Simulation summary

We ran MACE-MPA-0 (machine-learned potential) on In₂AlAs₃ (#6) (+2.4% uniaxial strain along [100], other dimensions held) and found that its total energy per atom referenced to zero strain is 4.671 meV per atom and its σ (uniaxial, tension positive) is 2.232 GPa.

When hexagonal GST147 (+4.5% shear strain between [11-20] and [0001]) is calculated with rev-vdW-DF2, the total energy per atom referenced to zero strain is 6.398 meV per atom and the shear stress τ is 1.364 GPa.

When ordered Mg₀.₅Zn₀.₅O (#115) (+5.4% shear strain between [100] and [001]) is calculated with PET-OMAD-S (machine-learned potential), the total energy per atom referenced to zero strain is 7.005 meV per atom and the shear stress τ is 3.514 GPa.

When Föppl-structure dilithium peroxide (+1.5% biaxial strain in the (0001) plane) is calculated with PET-OMat-S (machine-learned potential), the total energy per atom referenced to zero strain is 2.482 meV per atom and the average in-plane stress (σxx + σyy)/2 (tensile > 0) is 3.116 GPa.

When FeB (Pnma) (-3% uniaxial strain along [100]) is calculated with CHGNet 0.3.0 (machine-learned potential), the total energy per atom referenced to zero strain is 2.716 meV per atom and the σ (uniaxial, tension positive) is -3.519 GPa.

We ran PET-MAD-S 1.6 (machine-learned potential) on LaIr₃ (#166) (+1.6% biaxial strain in the (0001) plane) and found that its total energy per atom referenced to zero strain is 7.153 meV per atom and its average in-plane stress (σxx + σyy)/2 (tensile > 0) is 3.767 GPa.

When ordered Mg₀.₅Cd₀.₂₅Zn₀.₂₅O (#123) (+3% biaxial strain in the (001) plane) is calculated with PBEsol, the total energy per atom referenced to zero strain is 13.12 meV per atom and the average in-plane stress (σxx + σyy)/2 (tensile > 0) is 6.402 GPa.

We ran LDA on ordered Mg₀.₅Zn₀.₅F₂ (#65) (-1.6% uniaxial strain along [010]) and found that its total energy per atom referenced to zero strain is 1.934 meV per atom and its σ (uniaxial, tension positive) is -3.165 GPa.

We ran EAM (force field) on CoPt₂Cu₂ (#160) (+1.5% uniaxial strain along [11-20]) and found that its total energy per atom referenced to zero strain is 1.122 meV per atom and its σ (uniaxial, tension positive) is 1.887 GPa.

We ran PET-OMat-S (machine-learned potential) on CoNiSi₄ (#166) (-1% biaxial strain in the (0001) plane) and found that its total energy per atom referenced to zero strain is 1.907 meV per atom and its average in-plane stress (σxx + σyy)/2 (tensile > 0) is -2.371 GPa.

When Hf3ZrO8 (P-42m) (+2% biaxial strain in the (001) plane, other dimensions held) is calculated with PBEsol, the total energy per atom referenced to zero strain is 15.77 meV per atom and the average in-plane stress (σxx + σyy)/2 (tensile > 0) is 11.62 GPa.

When MnFe₂Ni₂ (#107) (+1% uniaxial strain along [001]) is calculated with MEAM (force field), the total energy per atom referenced to zero strain is 0.401 meV per atom and the σ (uniaxial, tension positive) is 1.141 GPa.